Computed values

ScMnPt6 (space group Fm-3m), (211) surface / r2SCAN / surface formation energy: 2.03 J/m2
LaNi2Rh3 (space group P6/mmm) / r2SCAN / volumetric mass density: 9.75 g cm⁻³ / E_hull (compound itself excluded from the hull): 4 meV per atom / total DOS at the Fermi energy: 0.94 per eV per atom
Ba2Ho(BO3)2Cl (space group P2_1/m) / r2SCAN+rVV10 / volumetric mass density: 5.24 g cm⁻³ / E_hull (compound itself excluded from the hull): -9 meV per atom
Zn2Co3O8 (space group P6_3mc), neutral O vacancy / r2SCAN / change in total supercell magnetisation on introducing a vacancy: 0.00 μ_B
SbTe2F6 (space group P-1), (100) surface / r2SCAN+rVV10 / surface formation energy: 0.18 J/m2
Mn3CrSe6 (space group R-3), (11-26) surface / RPBE / H adsorption energy (RPBE): 0.35 eV
TlNb6Te8 (space group P-3) / r2SCAN / G: 43 GPa / elastic modulus (E): 106 GPa
FeCrTeO6 (space group P4_2nm) / r2SCAN / atomic volume: 10.6 Å3/atom